Relaxed structures from a DFT study of an adatom of F on free-standing monolayer MoS2 (2H) under 2% biaxial tension

They can include metastable forms and reference structures, such as a clean host or a free molecule. Learned potentials proposed many of the starting structures, and made any amorphous part.

A slab (FMo36S72, charge +2, net moment 1 μB), relaxed in r2SCAN+rVV10:
109
Lattice="19.4144 0 0 -9.7072 16.8134 0 0 0 19" pbc="T T F"
S 0.013 1.888 7.273
S 3.242 1.872 7.281
S 6.473 1.869 7.278
S 9.706 1.869 7.279
S 12.937 1.87 7.283
S 16.166 1.887 7.275
S -1.618 4.669 7.283
S 1.623 4.676 7.278
S 4.856 4.67 7.277
S 8.089 4.669 7.277
S 11.322 4.669 7.278
S 14.555 4.675 7.279
S -3.238 7.47 7.28
S 0 7.472 7.28
S 3.236 7.472 7.278
S 6.471 7.469 7.276
S 9.705 7.468 7.276
S 12.94 7.47 7.278
S -4.855 10.273 7.279
S -1.618 10.274 7.281
S 1.618 10.274 7.28
S 4.85 10.267 7.277
S 8.089 10.267 7.279
S 11.327 10.266 7.276
S -6.471 13.077 7.281
S -3.235 13.078 7.28
S 0 13.078 7.281
S 3.235 13.077 7.282
S 6.46 13.055 7.27
S 9.718 13.054 7.27
S -8.067 15.88 7.271
S -4.846 15.88 7.278
S -1.617 15.88 7.28
S 1.611 15.881 7.28
S 4.832 15.881 7.275
S 8.089 15.879 7.329
Mo 0.066 0.037 8.816
Mo 3.25 -0.001 8.816
Mo 6.474 0.002 8.814
Mo 9.704 0.002 8.815
Mo 12.929 -0.002 8.819
Mo 16.116 0.036 8.818
Mo -1.617 2.801 8.818
Mo 1.625 2.815 8.817
Mo 4.859 2.805 8.814
Mo 8.089 2.802 8.813
Mo 11.319 2.804 8.816
Mo 14.554 2.815 8.818
Mo 0.004 5.605 8.815
Mo 3.24 5.605 8.813
Mo 6.472 5.603 8.812
Mo 9.705 5.602 8.812
Mo 12.937 5.604 8.814
Mo 16.175 5.604 8.816
Mo -1.619 8.405 8.814
Mo 1.619 8.406 8.814
Mo 4.855 8.402 8.813
Mo 8.088 8.399 8.812
Mo 11.322 8.401 8.812
Mo 14.558 8.405 8.814
Mo -3.238 11.209 8.814
Mo 0.001 11.209 8.814
Mo 3.237 11.205 8.814
Mo 6.463 11.196 8.814
Mo 9.715 11.195 8.814
Mo 12.94 11.205 8.813
Mo 8.09 13.935 8.814
Mo -8.091 14.011 8.814
Mo -4.851 14.013 8.814
Mo -1.618 14.012 8.815
Mo 1.616 14.013 8.816
Mo 4.855 14.011 8.814
S 8.093 15.875 10.139
S 6.474 1.87 10.349
S -1.618 4.671 10.349
S 4.857 4.672 10.348
S 8.088 4.669 10.347
S 11.32 4.671 10.35
S -3.238 7.472 10.349
S 0 7.473 10.349
S 3.237 7.472 10.348
S 6.472 7.468 10.348
S 9.705 7.468 10.348
S 12.94 7.471 10.348
S -4.856 10.274 10.348
S -1.619 10.274 10.347
S 1.618 10.274 10.348
S 8.089 10.262 10.348
S -6.472 13.076 10.347
S -3.236 13.077 10.349
S 0 13.077 10.349
S 3.236 13.076 10.348
S -1.619 15.88 10.349
S 0.016 1.894 10.359
S 3.247 1.873 10.35
S 9.703 1.87 10.35
S 12.933 1.873 10.352
S 16.164 1.893 10.36
S 1.625 4.68 10.352
S 14.554 4.679 10.353
S 4.849 10.265 10.351
S 11.328 10.264 10.35
S 6.459 13.051 10.356
S 9.721 13.05 10.356
S -8.059 15.878 10.357
S -4.843 15.879 10.351
S 1.607 15.879 10.354
S 4.826 15.878 10.358
F 8.099 15.869 11.73

A slab (FMo36S72, charge +1), relaxed in r2SCAN+rVV10:
109
Lattice="19.4144 0 0 -9.7072 16.8134 0 0 0 19" pbc="T T F"
S 0.013 1.889 7.269
S 3.244 1.872 7.277
S 6.475 1.87 7.273
S 9.705 1.87 7.274
S 12.936 1.871 7.279
S 16.165 1.888 7.27
S -1.618 4.673 7.277
S 1.624 4.678 7.273
S 4.858 4.671 7.273
S 8.09 4.67 7.274
S 11.322 4.671 7.274
S 14.555 4.678 7.274
S -3.236 7.473 7.273
S 0.001 7.473 7.273
S 3.237 7.472 7.274
S 6.473 7.469 7.274
S 9.707 7.468 7.274
S 12.942 7.472 7.274
S -4.853 10.273 7.274
S -1.617 10.274 7.274
S 1.618 10.274 7.275
S 4.85 10.265 7.276
S 8.09 10.266 7.28
S 11.329 10.265 7.275
S -6.469 13.075 7.278
S -3.234 13.076 7.274
S 0 13.077 7.275
S 3.234 13.075 7.28
S 6.46 13.054 7.272
S 9.719 13.054 7.271
S -8.064 15.879 7.269
S -4.843 15.879 7.274
S -1.617 15.879 7.274
S 1.608 15.879 7.275
S 4.829 15.879 7.271
S 8.089 15.878 7.322
Mo 0.064 0.036 8.812
Mo 6.476 0.002 8.811
Mo 9.703 0.002 8.812
Mo 16.116 0.036 8.814
Mo -1.617 2.803 8.812
Mo 1.625 2.816 8.812
Mo 4.861 2.805 8.811
Mo 8.09 2.803 8.811
Mo 11.319 2.805 8.813
Mo 14.554 2.816 8.814
Mo -3.239 5.607 8.811
Mo 0.004 5.607 8.811
Mo 3.241 5.606 8.811
Mo 6.473 5.603 8.811
Mo 9.706 5.603 8.812
Mo 12.939 5.606 8.812
Mo -4.854 8.406 8.811
Mo -1.618 8.406 8.811
Mo 1.619 8.406 8.811
Mo 4.854 8.401 8.813
Mo 8.09 8.399 8.814
Mo 11.325 8.401 8.812
Mo -3.236 11.208 8.811
Mo 0.001 11.208 8.812
Mo 3.235 11.204 8.814
Mo 6.463 11.195 8.816
Mo 9.717 11.195 8.816
Mo 12.944 11.204 8.813
Mo 8.09 13.938 8.815
Mo -8.088 14.01 8.813
Mo -4.849 14.012 8.812
Mo -1.618 14.011 8.812
Mo 1.614 14.012 8.813
Mo 4.853 14.01 8.815
Mo -6.455 16.811 8.813
Mo 3.22 16.811 8.815
S 8.091 15.88 10.133
S 3.247 1.874 10.348
S 6.475 1.87 10.349
S 9.703 1.87 10.35
S 12.932 1.874 10.35
S -1.617 4.674 10.346
S 1.625 4.681 10.35
S 4.858 4.671 10.349
S 8.09 4.67 10.349
S -3.236 7.474 10.348
S 0 7.473 10.348
S 3.236 7.471 10.349
S 12.943 7.471 10.349
S -4.852 10.273 10.349
S -1.618 10.274 10.347
S 1.616 10.273 10.35
S -6.467 13.075 10.347
S -3.234 13.076 10.349
S -0.002 13.076 10.35
S 3.232 13.074 10.349
S -1.618 15.88 10.349
S 0.016 1.894 10.354
S 16.164 1.895 10.355
S 11.321 4.672 10.35
S 14.555 4.681 10.351
S 6.472 7.467 10.351
S 9.707 7.467 10.351
S 4.847 10.262 10.353
S 8.09 10.261 10.351
S 11.333 10.263 10.352
S 6.456 13.05 10.357
S 9.724 13.05 10.356
S -8.058 15.879 10.354
S -4.84 15.879 10.35
S 1.605 15.879 10.352
S 4.823 15.879 10.356
F 8.093 15.883 11.731

A slab (FMo36S72, net moment 1 μB), relaxed in r2SCAN+rVV10:
109
Lattice="19.4144 0 0 -9.7072 16.8134 0 0 0 19" pbc="T T F"
S 6.478 1.864 7.145
S 9.714 1.864 7.143
S 12.95 1.864 7.144
S 16.187 1.868 7.147
S 4.86 4.666 7.148
S 8.096 4.667 7.145
S 11.332 4.667 7.143
S 14.569 4.669 7.144
S -3.225 7.467 7.147
S 6.479 7.469 7.148
S 9.714 7.469 7.145
S 12.952 7.469 7.144
S -4.843 10.269 7.145
S -1.607 10.269 7.147
S 1.628 10.269 7.15
S 11.336 10.269 7.144
S -6.462 13.072 7.147
S -3.226 13.071 7.145
S 0.01 13.071 7.146
S -4.843 15.873 7.144
S -1.61 15.873 7.144
S 1.624 15.873 7.144
S 4.858 15.873 7.147
S 0.008 1.862 7.159
S 3.241 1.864 7.151
S -1.608 4.664 7.152
S 1.626 4.664 7.153
S 0.01 7.467 7.15
S 3.244 7.468 7.151
S 4.863 10.271 7.153
S 8.095 10.272 7.15
S 3.247 13.072 7.152
S 6.481 13.073 7.159
S 9.717 13.072 7.151
S -8.08 15.874 7.151
S 8.102 15.872 7.162
Mo 16.175 0.002 8.677
Mo -1.611 2.798 8.692
Mo 1.626 2.798 8.692
Mo 4.862 2.798 8.684
Mo 8.097 2.798 8.68
Mo 11.331 2.799 8.679
Mo 14.566 2.803 8.681
Mo -3.228 5.601 8.684
Mo 0.009 5.6 8.688
Mo 3.245 5.6 8.687
Mo 6.48 5.6 8.683
Mo 9.715 5.6 8.68
Mo 12.95 5.601 8.68
Mo -4.844 8.402 8.681
Mo -1.609 8.402 8.684
Mo 1.627 8.402 8.687
Mo 4.862 8.402 8.687
Mo 8.098 8.402 8.684
Mo 11.335 8.401 8.68
Mo -6.46 11.203 8.681
Mo -3.226 11.203 8.682
Mo 0.009 11.204 8.684
Mo 3.244 11.203 8.688
Mo 6.479 11.204 8.691
Mo 9.721 11.2 8.683
Mo -8.077 14.004 8.686
Mo -4.842 14.005 8.681
Mo -1.609 14.006 8.681
Mo 1.625 14.007 8.684
Mo 4.861 14.007 8.692
Mo 8.106 13.999 8.701
Mo -9.688 16.805 8.701
Mo -6.457 16.806 8.683
Mo -3.226 16.808 8.68
Mo 0.007 16.809 8.68
Mo 3.237 16.809 8.681
S 0.009 1.87 10.232
S 3.248 1.861 10.222
S 6.481 1.863 10.217
S 9.715 1.864 10.216
S 12.947 1.866 10.215
S 16.179 1.873 10.222
S -1.612 4.669 10.224
S 1.627 4.668 10.225
S 4.864 4.665 10.221
S 8.099 4.665 10.217
S 11.332 4.666 10.216
S 14.566 4.67 10.218
S -3.228 7.469 10.219
S 0.008 7.469 10.223
S 3.245 7.468 10.223
S 6.482 7.467 10.221
S 9.717 7.467 10.217
S 12.952 7.468 10.217
S -4.843 10.269 10.218
S -1.609 10.27 10.219
S 1.625 10.27 10.223
S 4.861 10.268 10.225
S 8.102 10.268 10.222
S 11.338 10.266 10.218
S -6.459 13.07 10.22
S -3.226 13.071 10.218
S 0.007 13.073 10.219
S 3.24 13.073 10.224
S 6.474 13.069 10.232
S 9.728 13.056 10.224
S -8.061 15.872 10.224
S -4.839 15.872 10.218
S -1.609 15.875 10.217
S 1.621 15.876 10.218
S 4.85 15.877 10.221
S 8.132 15.855 10.207
F 8.767 15.485 11.857

A slab (FMo36S72, net moment 1 μB), relaxed in r2SCAN+rVV10:
109
Lattice="19.4144 0 0 -9.7072 16.8134 0 0 0 19" pbc="T T F"
S 0.016 1.899 7.281
S 3.244 1.876 7.289
S 6.476 1.869 7.284
S 9.706 1.87 7.284
S 12.935 1.872 7.291
S 16.165 1.893 7.278
S -1.619 4.677 7.288
S 1.625 4.683 7.283
S 4.858 4.672 7.284
S 8.09 4.67 7.284
S 11.322 4.67 7.284
S 14.556 4.681 7.285
S -3.236 7.475 7.284
S 0 7.476 7.284
S 3.234 7.473 7.283
S 6.472 7.467 7.285
S 9.708 7.468 7.285
S 12.943 7.471 7.285
S -4.85 10.272 7.285
S -1.618 10.274 7.284
S 1.615 10.272 7.285
S 4.845 10.262 7.284
S 8.086 10.263 7.29
S 11.331 10.263 7.288
S 6.454 13.047 7.281
S -6.464 13.072 7.288
S -3.232 13.074 7.285
S -0.002 13.075 7.284
S 3.229 13.074 7.29
S 9.724 13.051 7.284
S -8.058 15.876 7.283
S -4.84 15.88 7.287
S -1.617 15.879 7.285
S 1.606 15.877 7.285
S 4.824 15.878 7.278
S 8.091 15.878 7.348
Mo 3.256 0.003 8.822
Mo 6.479 0.002 8.82
Mo 9.704 0.002 8.821
Mo 16.099 0.045 8.819
Mo 0.079 0.051 8.82
Mo -1.621 2.808 8.821
Mo 1.629 2.826 8.821
Mo 4.862 2.806 8.82
Mo 8.09 2.803 8.82
Mo 11.319 2.806 8.821
Mo 14.555 2.819 8.822
Mo -3.239 5.612 8.82
Mo 0.005 5.61 8.82
Mo 3.24 5.61 8.82
Mo 6.474 5.603 8.82
Mo 9.707 5.602 8.82
Mo 12.939 5.606 8.82
Mo -4.852 8.405 8.82
Mo -1.618 8.407 8.82
Mo 1.618 8.406 8.82
Mo 4.85 8.399 8.82
Mo 8.09 8.397 8.821
Mo 11.327 8.399 8.821
Mo -6.465 11.203 8.821
Mo -3.233 11.207 8.82
Mo -0.001 11.208 8.82
Mo 3.233 11.201 8.821
Mo 6.455 11.187 8.823
Mo 9.714 11.19 8.824
Mo 8.084 13.918 8.823
Mo -8.079 14.004 8.822
Mo -4.846 14.008 8.821
Mo -1.617 14.01 8.821
Mo 1.61 14.01 8.821
Mo 4.848 14.01 8.821
Mo 3.216 16.809 8.822
S 8.093 15.88 10.115
S 0.019 1.904 10.359
S 3.247 1.878 10.355
S 6.477 1.869 10.356
S 9.705 1.87 10.356
S 12.932 1.874 10.354
S 16.164 1.897 10.362
S -1.619 4.678 10.352
S 1.626 4.686 10.358
S 4.858 4.673 10.355
S 8.089 4.67 10.356
S 11.322 4.671 10.357
S 14.556 4.684 10.357
S -3.235 7.475 10.356
S 0 7.476 10.355
S 3.234 7.473 10.357
S 6.471 7.466 10.356
S 9.709 7.467 10.356
S 12.943 7.471 10.356
S -4.849 10.272 10.356
S -1.618 10.274 10.355
S 1.615 10.272 10.356
S 4.843 10.259 10.359
S 8.085 10.259 10.356
S 11.334 10.261 10.356
S 6.45 13.042 10.36
S 9.728 13.047 10.36
S -6.463 13.072 10.355
S -3.232 13.074 10.356
S -0.002 13.075 10.357
S 3.229 13.074 10.353
S -8.053 15.876 10.359
S -4.838 15.879 10.356
S -1.617 15.879 10.356
S 1.603 15.876 10.358
S 4.821 15.878 10.362
F 8.087 15.888 11.722

A slab (FMo36S72, charge +1), relaxed in HSE06:
109
Lattice="19.28 0 0 -9.64 16.697 0 0 0 19" pbc="T T F"
S 0.014 1.876 7.281
S 3.222 1.861 7.289
S 6.43 1.858 7.284
S 9.637 1.858 7.285
S 12.846 1.86 7.291
S 16.052 1.877 7.283
S -1.607 4.64 7.289
S 1.613 4.648 7.285
S 4.824 4.64 7.284
S 8.033 4.638 7.285
S 11.243 4.64 7.285
S 14.454 4.648 7.285
S -3.214 7.422 7.285
S 0 7.423 7.286
S 3.214 7.421 7.286
S 6.427 7.417 7.285
S 9.639 7.417 7.285
S 12.853 7.421 7.285
S -4.819 10.203 7.286
S -1.606 10.204 7.287
S 1.606 10.203 7.286
S 4.815 10.194 7.286
S 8.033 10.194 7.289
S 11.252 10.194 7.285
S -6.424 12.985 7.289
S -3.212 12.987 7.286
S -0.001 12.987 7.286
S 3.211 12.986 7.291
S 6.416 12.963 7.282
S 9.653 12.962 7.281
S -8.008 15.771 7.282
S -4.809 15.77 7.285
S -1.606 15.77 7.286
S 1.596 15.77 7.286
S 4.796 15.772 7.284
S 8.033 15.768 7.346
Mo 0.066 0.038 8.82
Mo 3.231 -0.001 8.816
Mo 6.431 0.003 8.815
Mo 9.636 0.003 8.816
Mo 12.837 -0.002 8.818
Mo 16.003 0.039 8.822
Mo -1.606 2.784 8.816
Mo 1.614 2.799 8.816
Mo 4.827 2.787 8.815
Mo 8.034 2.784 8.815
Mo 11.24 2.787 8.816
Mo 14.454 2.8 8.818
Mo -3.217 5.569 8.815
Mo 0.003 5.569 8.815
Mo 3.218 5.569 8.814
Mo 6.428 5.565 8.815
Mo 9.639 5.565 8.815
Mo 12.849 5.569 8.815
Mo -4.82 8.349 8.815
Mo -1.607 8.348 8.815
Mo 1.606 8.349 8.815
Mo 4.82 8.344 8.815
Mo 8.033 8.34 8.815
Mo 11.247 8.343 8.815
Mo -6.426 11.126 8.815
Mo -3.214 11.132 8.815
Mo 0 11.132 8.815
Mo 3.212 11.127 8.816
Mo 6.416 11.118 8.817
Mo 9.651 11.117 8.817
Mo 8.035 13.837 8.819
Mo -8.033 13.913 8.816
Mo -4.815 13.915 8.815
Mo -1.606 13.914 8.815
Mo 1.602 13.916 8.816
Mo 4.821 13.914 8.817
S 8.036 15.767 10.14
S 3.225 1.863 10.343
S 6.431 1.858 10.345
S 9.636 1.858 10.345
S 12.842 1.863 10.344
S -1.607 4.643 10.341
S 4.824 4.641 10.344
S 8.033 4.638 10.344
S 11.242 4.641 10.345
S 1.613 4.651 10.345
S 14.453 4.652 10.346
S -3.214 7.423 10.344
S 0 7.423 10.344
S 3.214 7.421 10.344
S 6.427 7.416 10.345
S 9.64 7.416 10.345
S 12.853 7.421 10.344
S -4.819 10.203 10.344
S -1.607 10.204 10.343
S 1.605 10.203 10.345
S 4.813 10.192 10.346
S 8.033 10.189 10.343
S 11.254 10.191 10.346
S -6.422 12.984 10.342
S -3.211 12.986 10.344
S -0.001 12.986 10.345
S 3.211 12.985 10.342
S -7.996 15.769 10.35
S -4.805 15.769 10.345
S -1.607 15.77 10.344
S 1.593 15.769 10.347
S 0.018 1.887 10.351
S 16.05 1.888 10.352
S 6.41 12.955 10.351
S 9.659 12.955 10.351
S 4.785 15.77 10.351
F 8.04 15.765 11.719

A slab (FMo36S72, net moment 1 μB), relaxed in HSE06:
109
Lattice="19.28 0 0 -9.64 16.697 0 0 0 19" pbc="T T F"
S 0 1.851 7.181
S 3.21 1.856 7.168
S 6.425 1.856 7.161
S 9.638 1.855 7.158
S 12.852 1.856 7.159
S 16.067 1.861 7.163
S -1.604 4.636 7.169
S 1.606 4.636 7.171
S 4.818 4.638 7.165
S 8.031 4.639 7.16
S 11.245 4.64 7.158
S 14.46 4.642 7.16
S -3.211 7.42 7.162
S 0.002 7.419 7.167
S 3.214 7.42 7.167
S 6.425 7.422 7.165
S 9.638 7.422 7.161
S 12.854 7.422 7.159
S -4.818 10.203 7.161
S -1.604 10.202 7.163
S 1.609 10.202 7.167
S 4.822 10.205 7.171
S 8.031 10.206 7.168
S 11.249 10.203 7.161
S -6.426 12.986 7.164
S -3.212 12.985 7.161
S 0.002 12.984 7.163
S 3.217 12.985 7.169
S 6.43 12.988 7.181
S 9.64 12.988 7.172
S -8.034 15.768 7.172
S -4.818 15.767 7.161
S -1.607 15.768 7.159
S 1.603 15.767 7.16
S 4.815 15.765 7.163
S 8.039 15.766 7.188
Mo 6.428 -0.001 8.688
Mo 9.638 0 8.687
Mo 12.846 0 8.688
Mo 16.051 0.008 8.684
Mo -1.608 2.784 8.702
Mo 1.607 2.783 8.702
Mo 4.82 2.783 8.692
Mo 8.033 2.783 8.687
Mo 11.244 2.784 8.686
Mo 14.456 2.789 8.688
Mo -3.214 5.567 8.692
Mo 0.001 5.566 8.697
Mo 3.214 5.565 8.696
Mo 6.427 5.566 8.691
Mo 9.639 5.566 8.687
Mo 12.852 5.567 8.687
Mo -4.819 8.348 8.689
Mo -1.606 8.348 8.692
Mo 1.607 8.348 8.695
Mo 4.821 8.348 8.696
Mo 8.033 8.348 8.692
Mo 11.248 8.347 8.688
Mo -6.424 11.129 8.69
Mo -3.211 11.13 8.689
Mo 0.001 11.13 8.692
Mo 3.213 11.13 8.697
Mo 6.426 11.131 8.702
Mo 9.646 11.126 8.693
Mo -8.028 13.911 8.697
Mo -4.817 13.912 8.69
Mo -1.606 13.913 8.689
Mo 1.605 13.914 8.692
Mo 4.818 13.914 8.702
Mo 8.043 13.906 8.718
Mo -9.628 16.692 8.718
Mo -6.42 16.695 8.692
S 0 1.865 10.236
S 3.219 1.853 10.224
S 6.429 1.854 10.217
S 9.639 1.856 10.214
S 12.849 1.858 10.214
S 16.056 1.866 10.222
S -1.609 4.643 10.225
S 1.608 4.641 10.226
S 4.822 4.637 10.221
S 8.035 4.637 10.217
S 11.246 4.638 10.214
S 14.456 4.642 10.217
S -3.214 7.422 10.219
S 0 7.422 10.223
S 3.214 7.42 10.224
S 6.429 7.419 10.221
S 9.642 7.419 10.217
S 12.854 7.42 10.216
S -4.818 10.202 10.218
S -1.607 10.203 10.219
S 1.605 10.203 10.223
S 4.818 10.201 10.226
S 8.038 10.2 10.224
S 11.253 10.198 10.219
S -6.419 12.982 10.221
S -3.211 12.985 10.218
S -0.001 12.987 10.219
S 3.208 12.986 10.225
S 6.418 12.981 10.236
S 9.657 12.966 10.228
S 8.067 15.75 10.224
S -8.008 15.765 10.227
S -4.812 15.767 10.219
S -1.606 15.769 10.216
S 1.601 15.771 10.218
S 4.805 15.773 10.222
F 8.687 15.394 11.842

A slab (FMo36S72, charge -1), relaxed in r2SCAN+rVV10:
109
Lattice="19.4144 0 0 -9.7072 16.8134 0 0 0 19" pbc="T T F"
S 0.001 1.867 7.146
S 3.231 1.872 7.14
S 6.47 1.866 7.147
S 9.707 1.865 7.15
S 12.945 1.867 7.145
S 16.185 1.873 7.139
S -1.615 4.671 7.147
S 1.617 4.671 7.148
S 4.853 4.672 7.148
S 8.089 4.67 7.15
S 11.326 4.671 7.149
S 14.563 4.673 7.147
S 0 7.474 7.15
S 3.235 7.474 7.15
S 6.47 7.474 7.149
S 9.708 7.475 7.148
S 12.946 7.475 7.149
S 8.084 10.278 7.143
S 11.331 10.279 7.144
S 3.236 13.074 7.15
S 6.473 13.077 7.148
S 9.708 13.086 7.141
S -8.097 15.873 7.139
S -4.853 15.87 7.143
S -1.617 15.875 7.15
S 1.617 15.875 7.148
S 4.853 15.871 7.14
S 8.098 15.874 7.136
S -3.234 7.474 7.15
S -4.852 10.277 7.152
S -1.617 10.275 7.152
S 1.617 10.274 7.151
S 4.853 10.276 7.151
S -6.472 13.077 7.151
S -3.236 13.074 7.152
S 0 13.075 7.152
Mo -1.614 2.801 8.681
Mo 1.616 2.8 8.682
Mo 4.85 2.801 8.679
Mo 8.088 2.801 8.684
Mo 11.327 2.801 8.683
Mo 14.565 2.801 8.678
Mo -3.233 5.605 8.684
Mo 0.001 5.605 8.684
Mo 3.235 5.604 8.684
Mo 6.47 5.605 8.685
Mo 9.708 5.606 8.684
Mo 12.945 5.606 8.684
Mo -4.852 8.408 8.686
Mo -1.617 8.407 8.687
Mo 1.618 8.407 8.686
Mo 4.853 8.408 8.685
Mo 8.088 8.411 8.682
Mo 11.326 8.411 8.682
Mo -6.471 11.211 8.687
Mo -3.235 11.208 8.689
Mo 0 11.207 8.688
Mo 3.235 11.208 8.687
Mo 6.472 11.212 8.685
Mo 9.707 11.219 8.667
Mo -4.855 14.008 8.686
Mo -1.618 14.008 8.687
Mo 1.619 14.009 8.686
Mo 4.856 14.009 8.683
Mo 8.097 14.017 8.685
Mo 11.317 14.017 8.688
Mo -6.48 16.808 8.664
Mo -3.238 16.81 8.681
Mo 0 16.81 8.685
Mo 3.239 16.81 8.679
Mo 6.482 16.808 8.661
Mo 9.707 16.804 8.683
S 0 1.86 10.219
S 3.229 1.856 10.213
S 6.466 1.865 10.216
S 9.708 1.867 10.219
S 12.95 1.865 10.214
S 16.187 1.856 10.211
S -1.616 4.667 10.219
S 1.617 4.668 10.219
S 4.852 4.667 10.219
S 8.089 4.67 10.22
S 11.327 4.67 10.219
S 14.564 4.667 10.218
S -3.235 7.471 10.221
S 0.001 7.472 10.222
S 3.236 7.472 10.221
S 6.473 7.475 10.22
S 9.707 7.478 10.217
S 12.942 7.475 10.22
S -4.855 10.276 10.223
S -1.617 10.273 10.224
S 1.618 10.274 10.223
S 4.856 10.277 10.221
S 8.096 10.287 10.216
S 11.317 10.286 10.217
S -6.479 13.081 10.224
S -3.238 13.077 10.224
S 0.001 13.076 10.223
S 3.239 13.077 10.221
S 6.479 13.082 10.221
S 9.707 13.096 10.232
S -8.104 15.873 10.23
S -4.868 15.88 10.215
S -1.621 15.878 10.221
S 1.623 15.878 10.219
S 4.869 15.88 10.212
S 8.104 15.872 10.229
F 9.701 14.97 11.864

A slab (FMo36S72, charge -2, net moment 1 μB), relaxed in r2SCAN+rVV10:
109
Lattice="19.4144 0 0 -9.7072 16.8134 0 0 0 19" pbc="T T F"
S 0 1.865 7.118
S 3.229 1.869 7.113
S 6.47 1.867 7.116
S 9.707 1.866 7.118
S 12.947 1.865 7.116
S 16.187 1.87 7.112
S -1.615 4.669 7.121
S 1.617 4.67 7.121
S 4.851 4.671 7.118
S 8.088 4.67 7.118
S 11.328 4.671 7.118
S 14.564 4.672 7.118
S -3.233 7.474 7.123
S 0 7.474 7.124
S 3.234 7.472 7.123
S 6.47 7.475 7.119
S 9.707 7.477 7.117
S 12.946 7.474 7.118
S -4.853 10.278 7.123
S -1.617 10.274 7.125
S 1.619 10.275 7.125
S 4.853 10.277 7.122
S 8.085 10.279 7.112
S 11.33 10.28 7.114
S -6.474 13.077 7.119
S -3.236 13.075 7.122
S -0.001 13.075 7.123
S 3.238 13.074 7.121
S 6.477 13.079 7.12
S 9.708 13.088 7.11
S -8.097 15.874 7.109
S -4.856 15.872 7.114
S -1.618 15.875 7.119
S 1.62 15.876 7.119
S 4.856 15.872 7.111
S 8.099 15.873 7.11
Mo 4.85 2.8 8.648
Mo 11.327 2.8 8.65
Mo 14.567 2.801 8.647
Mo 8.089 8.412 8.648
Mo 11.327 8.411 8.648
Mo 9.706 11.222 8.636
Mo -6.483 16.807 8.635
Mo -3.24 16.811 8.648
Mo 3.242 16.81 8.647
Mo 6.482 16.806 8.634
Mo -1.614 2.798 8.651
Mo 1.615 2.799 8.651
Mo 8.088 2.801 8.65
Mo -3.234 5.603 8.653
Mo 0.001 5.604 8.655
Mo 3.235 5.603 8.654
Mo 6.471 5.605 8.652
Mo 9.707 5.606 8.65
Mo 12.945 5.605 8.652
Mo -4.853 8.408 8.655
Mo -1.617 8.407 8.657
Mo 1.618 8.407 8.657
Mo 4.853 8.408 8.654
Mo -6.473 11.213 8.653
Mo -3.235 11.209 8.657
Mo 0.001 11.208 8.658
Mo 3.238 11.209 8.656
Mo 6.474 11.212 8.652
Mo -4.857 14.009 8.653
Mo -1.619 14.01 8.655
Mo 1.62 14.009 8.654
Mo 4.858 14.011 8.652
Mo 8.101 14.017 8.655
Mo 11.317 14.017 8.655
Mo 0.001 16.811 8.652
Mo 9.709 16.803 8.654
S 0 1.859 10.187
S 3.229 1.856 10.18
S 6.468 1.866 10.181
S 9.707 1.868 10.183
S 12.949 1.864 10.18
S 16.187 1.856 10.179
S -1.617 4.665 10.186
S 1.619 4.667 10.187
S 4.852 4.667 10.184
S 8.089 4.669 10.183
S 11.327 4.671 10.183
S 14.562 4.667 10.184
S -3.235 7.472 10.188
S 0 7.472 10.19
S 3.237 7.47 10.188
S 6.475 7.476 10.184
S 9.707 7.478 10.18
S 12.941 7.474 10.185
S -4.857 10.277 10.188
S -1.618 10.274 10.191
S 1.621 10.275 10.191
S 4.857 10.277 10.187
S 8.096 10.285 10.182
S 11.318 10.286 10.181
S -6.479 13.081 10.188
S -3.238 13.079 10.189
S 0 13.079 10.189
S 3.241 13.078 10.188
S 6.481 13.082 10.187
S 9.708 13.095 10.2
S -8.103 15.871 10.2
S -4.868 15.88 10.18
S -1.622 15.879 10.185
S 1.624 15.88 10.184
S 4.867 15.88 10.18
S 8.104 15.871 10.197
F 9.715 14.946 11.891
